Simulation summary

We ran r²SCAN on Co2NbSi (I4/mmm) and found that its net magnetic moment μ is 0.75 μB/atom. When Li2Lu3Si3 (Cmcm, orthorhombic) is calculated with r²SCAN, the net magnetic moment μ is 0.12 μB/atom. We ran r²SCAN on CsMn2SbBr2 (Cm, monoclinic) (remark: the magnetic order is undecided) and found that its net magnetic moment μ is 0.52 μB/atom. We ran r²SCAN on TaNb8Ge (R-3m, rhombohedral) and found that its net magnetic moment μ is 0.00 μB/atom. When Ni2Cr2Se5 (P2_1/m, monoclinic) is calculated with r2SCAN+rVV10 (remark: the magnetic order is undecided), the net magnetic moment μ is 0.54 μB/atom. We ran r2SCAN+rVV10 on NpPd2Sb (Cm, monoclinic) and found that its net magnetic moment μ is 0.00 μB/atom. When W5Be4B4 (I4/mmm, tetragonal) is calculated with r²SCAN, the net magnetic moment μ is 0.00 μB/atom. When BaNbN2 (P4/nmm, tetragonal) is calculated with r²SCAN, the net magnetic moment μ is 0.00 μB/atom. We ran r²SCAN on RuIrO3 (P-1, triclinic) and found that its net magnetic moment μ is 0.00 μB/atom. When Ag7Mg7Fe3AlO3F27 (P3, trigonal) is calculated with r²SCAN, the net magnetic moment μ is 0.00 μB/atom. When Ni7B (Cmcm, orthorhombic) is calculated with r²SCAN (remark: the magnetic order is undecided), the net magnetic moment μ is 0.00 μB/atom. We ran r2SCAN+rVV10 on CuSnP (P3m1, trigonal) and found that its net magnetic moment μ is 0.00 μB/atom. When Li2Ni5MnO8 (Cmcm) is calculated with r2SCAN+U, the net magnetic moment μ is 0.00 μB/atom. We ran r2SCAN+rVV10 on CoAu2Mo2Te5 (P21/m) and found that its net magnetic moment μ is 0.10 μB/atom. When BaFe2GeSe6 (P4/ncc) is calculated with r²SCAN, the net magnetic moment μ is 0.00 μB/atom. When Be3SbP4 (P21/m) is calculated with r2SCAN+rVV10, the net magnetic moment μ is 0.00 μB/atom. When Ga2O2(SeO3) (P1, triclinic) is calculated with r2SCAN+rVV10, the net magnetic moment μ is 0.00 μB/atom. When LiMnGe (F-43m, cubic) is calculated with r²SCAN, the net magnetic moment μ is 1.33 μB/atom. When Fe2Co4AlGe (Amm2, orthorhombic) is calculated with r²SCAN, the net magnetic moment μ is 1.38 μB/atom. We ran r²SCAN on ZrNbN2 (R-3m, rhombohedral) and found that its net magnetic moment μ is 0.00 μB/atom. When CaMg5Bi3 (P312, trigonal) is calculated with r²SCAN, the net magnetic moment μ is 0.00 μB/atom. We ran r²SCAN on NiZn3 (Pm-3m, cubic) and found that its net magnetic moment μ is 0.00 μB/atom. We ran r2SCAN+rVV10 on LaCu3Sb2 (Cmcm) and found that its net magnetic moment μ is 0.00 μB/atom. We ran r²SCAN on FePdPt (I4mm, tetragonal) and found that its net magnetic moment μ is 1.30 μB/atom. We ran r²SCAN on TiO(SO3) (P2_1/c, monoclinic) and found that its net magnetic moment μ is 0.00 μB/atom. When Al2WN4 (P6_3/mmc, hexagonal) is calculated with r²SCAN, the net magnetic moment μ is 0.00 μB/atom. When AlV3O6 (Ia-3, cubic) is calculated with r2SCAN+U, the net magnetic moment μ is 0.00 μB/atom. We ran r²SCAN on Na2CoAlO4 (Imma, orthorhombic) and found that its net magnetic moment μ is 0.00 μB/atom. When Sc2ZrSiP2S12 (P-1, triclinic) is calculated with r2SCAN+rVV10, the net magnetic moment μ is 0.00 μB/atom. When SrGe2VO6 (Pbcn, orthorhombic) is calculated with r2SCAN+U, the net magnetic moment μ is 0.00 μB/atom. We ran r²SCAN on HfCo2 (P6_3/mmc, hexagonal) and found that its net magnetic moment μ is 0.76 μB/atom. We ran r²SCAN on zinc nitride (Zn3N2) (P6_3/mmc, hexagonal) and found that its net magnetic moment μ is 0.00 μB/atom.